Calculated properties

According to rev-vdW-DF2, a neutral B interstitial defect (Bᵢ) in ordered W₀.₇₅Mo₀.₂₅Ru₃ (Pmm2) (simulation box of 32 atoms) has a D(E) averaged from about 0.4 eV below to about 0.4 eV above EF of 0.872 states/eV per atom.
According to DFT-PBEsol, V₄Ru₄Ir₅ (I4/m) has a D(E) averaged from about 0.4 eV below to about 0.4 eV above EF of 0.919 states/eV per atom, a Hill shear modulus of 156.8 GPa, an E_Hill of 403.1 GPa, a C11 of 486.8 GPa, a C12 of 208.7 GPa and a C13 of 240.8 GPa.
At the optPBE-vdW level, a neutral Cu-on-Mg antisite (Cu_Mg) (13-fold site) in Mg₄IrCu (P4/mmm) (simulation box of 24 atoms) shows a D(E) averaged from about 0.4 eV below to about 0.4 eV above EF of 0.335 states/eV per atom.
According to hybrid DFT (HSE06), Sc₄RuIr₃ (I4/mmm) has a D(E) averaged from about 0.4 eV below to about 0.4 eV above EF of 0.247 states/eV per atom.
At the DFT (LDA) level, B20 PdAl shows a D(E) averaged from about 0.4 eV below to about 0.4 eV above EF of 0.267 states/eV per atom.
According to DFT-PBEsol, Y₃SnTe₂ (C2/c) has a D(E) averaged from about 0.4 eV below to about 0.4 eV above EF of 0.326 states/eV per atom.
At the DFT-PBEsol level, Ni₇Cu₂ (P-62m) shows a D(E) averaged from about 0.4 eV below to about 0.4 eV above EF of 1.496 states/eV per atom, a spin polarization P close to the Fermi level of -56.93 % and a highest spin magnetic moment among all atomic sites of 0.691 μ_B.
At the hybrid DFT (HSE06) level, La₆PSb₅ (C2/m) shows a D(E) averaged from about 0.4 eV below to about 0.4 eV above EF of 0.097 states/eV per atom.
According to hybrid DFT (HSE06), UNi₄Al (F-43m) has a D(E) averaged from about 0.4 eV below to about 0.4 eV above EF of 0.707 states/eV per atom.
According to BLYP, a neutral O interstitial defect (Oᵢ) in Li₃Tl (Fm-3m) (simulation box of 32 atoms) has a D(E) averaged from about 0.4 eV below to about 0.4 eV above EF of 0.368 states/eV per atom.
At the r2SCAN+rVV10 level, V substituting for Ge in Ti4Co7Ge6 (Im-3m) (1 in 12) shows a D(E) averaged from about 0.4 eV below to about 0.4 eV above EF of 0.623 states/eV per atom.
At the DFT (LDA) level, NbMnNiAl (F-43m) shows a D(E) averaged from about 0.4 eV below to about 0.4 eV above EF of 0.818 states/eV per atom.
According to r2SCAN+SOC, Hf5Se7Te3 (P3m1) has a D(E) averaged from about 0.4 eV below to about 0.4 eV above EF of 0.197 states/eV per atom.
According to DFT-PBEsol, a neutral In vacancy (next to 4 In and 1 Te) in In5Bi2Te (Fmm2) (32-atom cell) has a D(E) averaged from about 0.4 eV below to about 0.4 eV above EF of 0.417 states/eV per atom.
At the DFT (LDA) level, a Hg substitutional on Zn (Hg_Zn) in Ag₂ZnF₅ (Cc) (1/4 substitution) (remark: doubtful: the average over energy may be far from the value at the Fermi level itself, and can even change the other way) shows a D(E) averaged from about 0.4 eV below to about 0.4 eV above EF of 0.453 states/eV per atom.
According to rVV10, Cl substituting for Te in ZrNbSe2Te2 (P2/m) (1 in 8) has a D(E) averaged from about 0.4 eV below to about 0.4 eV above EF of 0.490 states/eV per atom.